## elementary step Ir(acac)(CO)2* → Ir(acac)(CO)* + CO* on the iridium (211) surface predosed with 5.5 H per nm², 1.82 nm² cell, acac: acetylacetonate
rev-vdW-DF2 results
Ir-C bond length in the transition state (breaking bond): 2.23 Å
abs(ν_imag) at the TS, rigid slab: 75 cm^-1
Q_ads^TS (Bader, net): -0.18 e
ZPE(TS) − ZPE(reactant state): -0.01 eV